Calculated properties

According to r²SCAN, an O atom (bonded to 1 In and 3 Zn; 3.86 Å from the defect) at interstitial H (charge -1; as a hydroxyl; nearest metals Zn at 2.4 Å, In at 2.5 Å, Zn at 2.5 Å, Zn at 2.9 Å and Ga at 3.1 Å) in underdense amorphous InGaZnO₄ of density 4.75 g/cm³ (remark: such values missed their lab check; a learned potential made the glass; metals trap two of the electrons, and in HSE06 such forms are almost never as stable as charge +1) has a ¹⁷O quadrupolar coupling constant C_Q of -3.63 MHz and an electric-field-gradient (EFG) asymmetry η of 0.62.